Simulation summary

Compound & Symmetry & Case & Functional & Remark & Result \\
\hline
ZrTiAu & Imma & - & PET-OMAD-S (machine-learned potential) & without LO-TO splitting & highest Γ-point phonon frequency 295 1/cm \\
Al3Sc5N8 & P4mm, no. 99 & - & DFT (PBEsol) & - & volume 10.2 Å³/atom \\
InCoSc2 & P4/mmm, no. 123 & biaxial ε_∥ = -0.5%, (100) plane & v2-sregTM & - & average DOS within approximately ±0.2 eV of the Fermi level 0.453 states/eV per atom; ⟨v_F⟩ 4.510 10⁵ m/s; spin polarization P close to the Fermi level 7.12 %; largest local magnetic moment (spin contribution) 1.294 μB \\
Al2GaInN4 & Cm, no. 8 & - & r2SCAN meta-GGA & - & modulus of rigidity (Hill average) 98.90 GPa; E_VRH 251.8 GPa; isotropic Poisson ratio (VRH) 0.273; theoretical Vickers hardness (H_v, empirical model) 14.93 GPa; speed of sound (longitudinal, polycrystalline) 7.856 km/s \\
PdKRbBr3Cl & Pm, no. 6 & - & PET-MAD-S 1.6 (machine-learned potential) & - & polycrystalline transverse sound velocity 1.489 km/s; θ_D^el 151.4 K \\
MgLaPt2Zn2 & P-3m1 & - & HSE06 hybrid DFT & - & average DOS within approximately ±0.2 eV of the Fermi level 0.273 states/eV per atom; modulus of rigidity (Hill average) 37.97 GPa; E_VRH 100.8 GPa; elastic stiffness coefficient c11 171.6 GPa; elastic stiffness coefficient c12 99.66 GPa; elastic stiffness coefficient c13 53.59 GPa \\
Al3RhCo2 & Cmmm, no. 65 & - & DFT-LDA & - & average DOS within approximately ±0.2 eV of the Fermi level 0.428 states/eV per atom \\
ZnHg3CdS5 & R3m, no. 160 & external pressure of 0.5 GPa & HSE06 hybrid DFT & - & volume 24.4 Å³/atom \\